Calculated properties

* bare TiN(100) surface, S atom (bonded to H and C, and to Ti of the surface) of intact adsorbed MeSH, surface coverage 0.86 nm⁻²: PBEsol ΔSCF on r²SCAN+rVV10 geometries (remark: its lab check passed, but had no case like this) S 2p3/2 core-level binding energy (CLBE, Fermi-level reference, aligned to one measured peak) 164.32 eV
* uncovered (0001) face of ruthenium, S atom (in C2H5S; bonded to C, and to 3 Ru of the surface) of the adsorbed product of the step EtSH → SEt* + H* (EtSH dissociates at a bond to H), surface coverage 0.99 nm⁻²: r²SCAN ΔSCF on r²SCAN+rVV10 geometries (remark: its lab check passed, but had no case like this; the product may have lower forms) S 2p3/2 core-level binding energy (CLBE, Fermi-level reference, aligned to one measured peak) 162.79 eV
* bare CoSi2(111), ending in a Si-Co-Si trilayer, S atom (bonded to 3 Si of the surface) of adsorbed atomic S, coverage 0.91 per nm²: PBEsol ΔSCF on r²SCAN+rVV10 geometries (remark: its lab check passed, but had no case like this; a bond of the surface opens) S 2p3/2 core-level binding energy (CLBE, Fermi-level reference, aligned to one measured peak) 161.79 eV
* Mo(110), with half a layer of O in threefold hollows (2×1), S atom (in C2H5S; bonded to C, and to 3 Mo of the surface) of reacted EtSH (split into C2H5S (on Mo) and H (on Mo)), coverage 0.89 per nm²: r²SCAN ΔSCF on r²SCAN+rVV10 geometries (remark: its lab check passed, but had no case like this; other products may be lower) S 2p3/2 core-level binding energy (CLBE, Fermi-level reference, aligned to one measured peak) 162.22 eV
* pristine p(2×2)-reconstructed Si(100) with buckled dimers, S atom (in CH3S; bonded to C, and to Si of the surface) of reacted MeSH (split into CH3S (on Si) and H (on Si)), surface coverage 0.85 nm⁻²: r²SCAN ΔSCF on r²SCAN+rVV10 geometries (remark: its lab check passed, but had no case like this; other products may be lower) BE(S 2p3/2) relative to E_vac of the surface prior to adsorption (single-line experimental calibration) 167.28 eV
* gaseous benzenethiol (PhSH), S atom (bonded to H and C), free molecule: PBEsol ΔSCF on r²SCAN+rVV10 geometries S 2p3/2 binding energy (referenced to the vacuum level, calibrated to one measured line) 169.44 eV, ΔBE(S 2p3/2) vs. gas-phase H₂S (reference S bonded to 2 H) -0.76 eV
* bare RuAl(110) surface, S atom (in CH3S; bonded to C, and to 2 Ru of the surface) of reacted MeSH (split into CH3S (on Ru) and H (on Ru)), surface coverage 1.00 nm⁻²: RPBE ΔSCF on r²SCAN+rVV10 geometries (remark: its lab check passed, but had no case like this; other products may be lower) S 2p3/2 core-level binding energy (CLBE, Fermi-level reference, aligned to one measured peak) 162.37 eV
* bare Rh(111), S atom (in F3S; bonded to 3 F, and to Rh of the surface) of reacted SF6 (split into F3S (on Rh) and 3 × F (on Rh)), coverage 1.01 per nm²: r²SCAN ΔSCF on r²SCAN+rVV10 geometries (remark: its lab check passed, but had no case like this; other products may be lower) S 2p3/2 core-level binding energy (CLBE, Fermi-level reference, aligned to one measured peak) 167.62 eV
* α-cristobalite SiO2(101) with 4.9 single silanols per nm², S atom (in HHfI2S; bonded to H and Hf; accepting an H bond from O) of the adsorbed product of the step O-HfI3* + H2S → O-HfI2(SH)* + HI (earlier: HfI4 binds at O-H and loses I as HI), coverage 0.61 per nm²: HSE06 ΔSCF on r²SCAN+rVV10 geometries (remark: its lab check passed, but had no case like this; the product may have lower forms) BE(S 2p3/2) relative to E_vac of the surface prior to adsorption (single-line experimental calibration) 167.94 eV
* bare Pnma-NiSi(010) (shortest cell edge along b), S atom (bonded to O and 2 Cl, and to Si of the surface) of intact adsorbed SOCl2, surface coverage 0.89 nm⁻²: RPBE ΔSCF on r²SCAN+rVV10 geometries (remark: its lab check passed, but had no case like this; the thin slab distorts; the surface is metastable, as it has a lower form; at best metastable, as a reacted form is lower) S 2p3/2 core-level binding energy (CLBE, Fermi-level reference, aligned to one measured peak) 163.97 eV
* amorphous Al₂O₃ surface with OH at an areal density of 7.2 nm⁻², S atom (bonded to H and C, and to Al of the surface) of intact adsorbed MeSH, surface coverage 0.90 nm⁻²: HSE06 ΔSCF on r²SCAN+rVV10 geometries (remark: its lab check passed, but had no case like this; one small patch, and a learned potential made the glass; the surface is metastable, as it has a lower form) BE(S 2p3/2) relative to E_vac of the surface prior to adsorption (single-line experimental calibration) 169.67 eV
* hydroxylated monoclinic HfO2(-111), with 2.3 terminal OH and 2.3 bridging OH per nm², S atom (in ClOS; bonded to O and Cl, and to O of the surface) of reacted SOCl2 (split into ClOS (on Hf and O) and Cl (on Hf)), coverage 0.76 per nm²: PBEsol ΔSCF on r²SCAN+rVV10 geometries (remark: its lab check passed, but had no case like this; other products may be lower; less sure, as electrons probably drifted into a level that the hole pulls down) BE(S 2p3/2) relative to E_vac of the surface prior to adsorption (single-line experimental calibration) 172.27 eV
* uncovered (111) face of aluminum, S atom (bonded to H and C, and to Al of the surface) of intact adsorbed EtSH, surface coverage 0.91 nm⁻²: r²SCAN ΔSCF on r²SCAN+rVV10 geometries (remark: its lab check passed, but had no case like this) S 2p3/2 core-level binding energy (CLBE, Fermi-level reference, aligned to one measured peak) 163.91 eV
* bare W(110), S atom (bonded to H and C, and to 2 W of the surface) of intact adsorbed PhSH, coverage 0.88 per nm²: RPBE ΔSCF on r²SCAN+rVV10 geometries (remark: its lab check passed, but had no case like this; at best metastable, as a reacted form is lower) S 2p3/2 core-level binding energy (CLBE, Fermi-level reference, aligned to one measured peak) 164.18 eV
* zinc-blende ZnS(110), with one H2S for each top Zn, a third of them split into SH and H, surface S atom (bonded to H and Zn; accepting 2 H bonds from S, donating an H bond to S; level with the surface's top heavy atom; one of 2 alike): HSE06 ΔSCF on r²SCAN+rVV10 geometries (remark: its lab check passed, but had no case like this; the surface is metastable, as it has a lower form) S 2p3/2 binding energy (referenced to the vacuum level, calibrated to one measured line) 166.47 eV, XPS chemical shift of S 2p3/2 from the substrate component 0.11 eV
* hydroxylated wurtzite ZnO(0001) (5.6 bridging OH/nm²), S atom (in C2H5S; bonded to C, and to Zn of the surface; accepting an H bond from O) of reacted EtSH (split into C2H5S (on Zn) and H (on O)), surface coverage 0.92 nm⁻²: r²SCAN ΔSCF on r²SCAN+rVV10 geometries (remark: its lab check passed, but had no case like this; the slab has an unscreened polarization field; the slab's own field lowers the top's lines by roughly 0.2 eV against the substrate's; other products may be lower) BE(S 2p3/2) relative to E_vac of the surface prior to adsorption (single-line experimental calibration) 165.03 eV
* Ir(111) surface with a 1/4 ML (2×2) oxygen overlayer in fcc hollow sites, S atom (bonded to H and C, and to Ir of the surface; donating an H bond to O) of intact adsorbed BuSH, surface coverage 0.98 nm⁻²: RPBE ΔSCF on r²SCAN+rVV10 geometries (remark: its lab check passed, but had no case like this) S 2p3/2 core-level binding energy (CLBE, Fermi-level reference, aligned to one measured peak) 163.39 eV
* clean, dimerized Si₀.₅Ge₀.₅(100) with p(2x2) dimer buckling, S atom (in SH; bonded to H, and to Si of the surface) of reacted H2S (split into SH (on Si) and H (on Ge)), surface coverage 0.82 nm⁻²: HSE06 ΔSCF on r²SCAN+rVV10 geometries (remark: its lab check passed, but had no case like this; one random arrangement of the alloy; other products may be lower) BE(S 2p3/2) relative to E_vac of the surface prior to adsorption (single-line experimental calibration) 167.15 eV
* hydroxylated MgO(111) surface with 13.1 bridging OH groups per nm², S atom (in C2H5S, which has no bond to the surface; bonded to C) of the adsorbed product of the step OH* + EtSH → SEt* + H2O, surface coverage 1.09 nm⁻²: r²SCAN ΔSCF on r²SCAN+rVV10 geometries (remark: its lab check passed, but had no case like this; the product may have lower forms) BE(S 2p3/2) relative to E_vac of the surface prior to adsorption (single-line experimental calibration) 164.04 eV
* bare AlN(10-10), S atom (in SH; bonded to H, and to Al of the surface) of reacted H2S (split into SH (on Al) and H (on N)), coverage 1.08 per nm²: PBEsol ΔSCF on r²SCAN+rVV10 geometries (remark: its lab check passed, but had no case like this; other products may be lower) BE(S 2p3/2) relative to E_vac of the surface prior to adsorption (single-line experimental calibration) 166.76 eV
* uncovered (111) face of copper, S atom (bonded to 3 Cu of the surface) of adsorbed atomic S, surface coverage 1.14 nm⁻²: PBEsol ΔSCF on r²SCAN+rVV10 geometries S 2p3/2 core-level binding energy (CLBE, Fermi-level reference, aligned to one measured peak) 160.90 eV
* surface-hydroxylated bixbyite-structured In₂O₃(111) bearing 3.4 bridge-bonded OH per nm², S atom (in C2H5S; bonded to C, and to 2 In of the surface) of the adsorbed product of the step OH* + EtSH → SEt* + H2O, surface coverage 0.56 nm⁻²: r²SCAN ΔSCF on r²SCAN+rVV10 geometries (remark: its lab check passed, but had no case like this; the product may have lower forms) BE(S 2p3/2) relative to E_vac of the surface prior to adsorption (single-line experimental calibration) 166.12 eV
* gaseous diethyl sulfide (Et2S), S atom (bonded to 2 C), free molecule: RPBE ΔSCF on r²SCAN+rVV10 geometries S 2p3/2 binding energy (referenced to the vacuum level, calibrated to one measured line) 168.43 eV, ΔBE(S 2p3/2) vs. gas-phase H₂S (reference S bonded to 2 H) -1.77 eV